Computed values

CdMgLa2 (P4/mmm)
functional: PET-OMat-S (machine-learned potential)
lowest optical phonon at the zone centre (negative if imaginary): 77.53 cm⁻¹

Ca2P2O7 (C2/m)
functional: PBEsol
formation energy: -2.83 eV per atom
measured: Ca2P2O7 (phase not stated): formation enthalpy = -3338.8 kJ/mol, or -3.1458 eV/atom (single crystal, 298 K)

orthorhombic MgSiN2, (001) in-plane biaxial strain of -0.8%
functional: r2SCAN
volume: 10.5 Å³ per atom

AlIn2LiCl6 (Fm-3m)
functional: HSE06+BSE
refractive index at 589 nm with excitons: 2.292

InAgCa2Se4 (I-42m)
functional: HSE06
calculated band gap: 2.28 eV

Al2Sc3N5 (C2/m)
functional: r2SCAN
remark: without LO-TO splitting
highest zone-center phonon: 699 cm⁻¹

Ti3GaB (Pm-3m)
functional: LDA
lowest optical phonon at the zone centre (negative if imaginary): 152.9 cm⁻¹

CdK2BrCl3 (Cm)
functional: PBEsol+D3
remark: doubtful: it includes the strain energy of another functional's geometry
energy of mixing from K2CdBr4 and K2CdCl4 in the C2/m structure: 6.711 meV/atom

Al4N3P (Pm)
functional: TASK
hole mass (harmonic mean over directions): 0.399 m_e

HgAg2SiSe3Te (Cm)
functional: optB86b-vdW
calculated band gap: 0.00 eV

Zn2Be2TeSe3 (C2)
functional: PBEsol
hole mass (harmonic mean over directions): 0.294 m_e
shear modulus (Hill average): 36.95 GPa
Young's modulus (Hill average): 93.61 GPa
highest zone-centre vibration of the computed cell: 507.9 cm⁻¹
energy of mixing from BeZnTe2 and BeZnSe2 in the I-42d structure: 17.33 meV/atom
Poisson's ratio (Hill average): 0.267

Zn2Nb3 (I4/mmm)
functional: MACE-MPA-0 (machine-learned potential)
remark: without LO-TO splitting
highest zone-center phonon: 195 cm⁻¹

AlPt2Mg (I4/mmm), fixed MgPt2In cell
functional: PBEsol
remark: without LO-TO splitting
highest zone-center phonon: 305 cm⁻¹

CuMoV2 (P4/nmm)
functional: MACE-MPA-0 (machine-learned potential)
elastic constant C44: 32.19 GPa
Poisson's ratio (Hill average): 0.379
longitudinal speed of sound in a polycrystal: 5.874 km/s
transverse speed of sound in a polycrystal: 2.595 km/s
elastic Debye temperature: 363.2 K

Au8Sn (I4/mmm)
functional: PBEsol
volume: 17.6 Å³ per atom

AlTi4Ge (I422)
functional: r²SCAN+SOC
formation energy: -0.44 eV per atom

Hg3SbAs2P3 (P31m)
functional: vdW-DF2
energy of mixing from HgAsP and HgSbP in the P3m1 structure: 1.493 meV/atom

HfMg2O4 (Fd-3m), at p = 12 GPa
functional: r2SCAN
volume: 10.6 Å³ per atom

GaBiO3 (Pcca), -2.4% strain applied along the [001] axis
functional: PBEsol
static dielectric constant: 23.1

Al2PN (P-4m2)
functional: HSE06
remark: doubtful: it includes the strain energy of another functional's geometry
energy of mixing from AlP and AlN in the F-43m structure: 312.7 meV/atom

Al3GaSbAs3 (P3m1)
functional: r2SCAN
electron effective mass: 0.10 electron masses

TeS2 (R-3m)
functional: evGW0@r²SCAN
calculated smallest direct gap: 1.074 eV

Ba2La2O2S3 (C2/m)
functional: r²SCAN+D3(BJ)-ATM
remark: doubtful: it includes the strain energy of another functional's geometry
formation energy: -2.91 eV per atom

Au4SnSiS6 (Cm)
functional: evGW0@r²SCAN
calculated band gap: 2.35 eV